DFT results

formula & space group & case & functional & computed electronic band gap [eV] \\
\hline
Zn₃CdS₃Te & Cm, monoclinic & +1.5% [100] uniaxial strain & HSE06 & 1.1 \\